Calculated properties

We ran HSEsol on RaAlInTe4 [No. 23] (+1.2% uniaxial deformation along [100]) and found that its calculated minimum direct band gap is 2.172 eV.